First-principles data

| formula | symmetry | case | method | remark | result |
|---|---|---|---|---|---|
| CuAl2 | I4/mcm | C16 structure, in tension along [110], other stresses relaxed | r2SCAN | - | minimum phonon frequency over q-points commensurate with a small supercell at a tensile strain of 2.5% (excluding acoustic modes at Γ, imaginary given as negative) 2.20 THz |
| BeO | P63mc | wurtzite structure, in tension along [0001], other stresses relaxed | r2SCAN | - | minimum phonon frequency over q-points commensurate with a small supercell at a tensile strain of 8.8% (excluding acoustic modes at Γ, imaginary given as negative) 6.40 THz |
| TiAl | P4/mmm | L10 structure, in biaxial tension in (001), equal strains in the plane, free along its normal | r2SCAN | run without spin, though a magnetic state lies lower at the highest stress | lowest vibrational frequency of a small supercell biaxially strained by 4% (rigid translations removed, imaginary shown as negative) 3.49 THz; lowest vibrational frequency of a small supercell biaxially strained by 6% (rigid translations removed, imaginary shown as negative) 1.88 THz |